According to rev-vdW-DF2//r2SCAN+rVV10, the reaction HfCp(NMe2)3 → C11H22HfN3* + H* (by C-H scission; HfCp(NMe2)3 = (cyclopentadienyl)tris(dimethylamido)hafnium) at a full inhibitor layer of bis(dimethylamino)dimethylsilane (bound by SiMe2(NMe2)2 → SiC4H12N* + C2H6N*; 1.3 per nm²), less one molecule per cell, on bare W(110) surface (A = 1.48 nm² per cell) (remark: not checked against measurements) has a ΔE_rxn (separated reactants → adsorbed products) of -2.14 eV.

According to r2SCAN+rVV10, the reaction O-H* + AlMe3 → O-AlMe2* + CH4 (AlMe3 = trimethylaluminium) on a-SiO2 with an OH site density of 4.1 sites/nm² (A = 1.45 nm² per cell) (remark: not checked against measurements; one patch of a glass that a learned potential made; the slab has a lower form) has a ΔE_rxn (separated reactants → adsorbed products) of -2.64 eV, a ΔEr for non-interacting reactants going to non-interacting products of -2.43 eV and a gaseous product desorption energy of 0.21 eV.

At the optB88-vdW//rev-vdW-DF2 level, the surface step MoO2(acac)* → MoO2* + acac* on the Mo(111) surface (acac: acetylacetonate) (remark: this method puts whole depositions too far uphill) shows a surface reaction energy ΔE, each adsorbate in its own cell of -0.58 eV.

At the optB88-vdW//r2SCAN+rVV10 level, the reaction Ru(EtCp)2 → C14H17Ru* + H* (by C-H scission; Ru(EtCp)2 = bis(ethylcyclopentadienyl)ruthenium) at a full inhibitor layer of methoxytrimethylsilane (bound by SiMe3(OMe) → SiC4H11O* + ½ H2; 2.5 per nm²) on bare Ru(0001) surface (A = 1.57 nm² per cell) (remark: not checked against measurements) shows a ΔE_rxn (separated reactants → adsorbed products) of -0.27 eV.

At the optB88-vdW//r2SCAN+rVV10 level, the reaction Hf(NEtMe)4 → Hf(NEtMe)3* + NEtMe* (Hf(NEtMe)4 = tetrakis(ethylmethylamido)hafnium) on bare noncrystalline Al2O3 (A = 1.11 nm² per cell) (remark: not checked against measurements; one patch of a glass that a learned potential made) shows a ΔE_rxn (separated reactants → adsorbed products) of -3.50 eV.

At the optB88-vdW//rev-vdW-DF2 level, Ti(NH3)Br3* → TiBr3* + NH3* on N/Ti-terminated TiN(100) (remark: this method puts whole depositions too far uphill) shows a surface reaction energy ΔE, each adsorbate in its own cell of 0.27 eV.

At the optB88-vdW//r2SCAN+rVV10 level, the reaction O-H* + MoCl5 → O-MoCl4* + HCl at a full inhibitor layer of butylphosphonic acid (bound by BuPO3H2 + OH* → PC4H10O3* + H2O; 3.3 per nm²) on amorphous HfO2 with 6.7 OH per nm² (1.19 nm² cell) (remark: not checked against measurements; one patch of a glass that a learned potential made) shows a ΔE_rxn (separated reactants → adsorbed products) of -0.44 eV.

At the RPBE//rev-vdW-DF2 level, the surface reaction CN(a) → C(a) + N(a) on the Rh(111) facet (remark: not checked against measurements) shows a surface reaction energy ΔE, each adsorbate in its own cell of -0.30 eV.